{"compound": "Na2Ti5Se8", "space_group": "C2/m, No. 12", "method": "r²SCAN", "energy change from FM to the most stable non-FM ordering [meV per magnetic atom]": 8}
{"compound": "KBaNbMoO6", "space_group": "Fddd, No. 70", "method": "r²SCAN", "energy change from FM to the most stable non-FM ordering [meV per magnetic atom]": -44}
{"compound": "CoGaNbS4", "space_group": "Pm, No. 6", "method": "r2SCAN+rVV10", "energy change from FM to the most stable non-FM ordering [meV per magnetic atom]": -133}
{"compound": "Co7Ge", "space_group": "Im-3m, No. 229", "method": "r²SCAN", "energy change from FM to the most stable non-FM ordering [meV per magnetic atom]": 123}
{"compound": "GdNi3O6", "space_group": "P21/c", "method": "r2SCAN+U", "energy change from FM to the most stable non-FM ordering [meV per magnetic atom]": 2}
{"compound": "HfTi2O5", "space_group": "Cmcm, No. 63", "method": "r2SCAN+U", "remark": "the magnetic order is undecided", "energy change from FM to the most stable non-FM ordering [meV per magnetic atom]": -4.3}
{"compound": "Pd2InF7", "space_group": "C222_1, No. 20", "method": "r²SCAN", "energy change from FM to the most stable non-FM ordering [meV per magnetic atom]": -77}
{"compound": "Mn6RuSn", "space_group": "P4/m, No. 83", "method": "r²SCAN", "energy change from FM to the most stable non-FM ordering [meV per magnetic atom]": -168}